compound	space group	method	nearest neighbours (Cu–Br) [Å]	nearest neighbours (Cd–Br) [Å]	nearest neighbours (Tl–Br) [Å]
Tl2CuCdBr5	Cmc21	r²SCAN+rVV10	2.37	2.73	3.20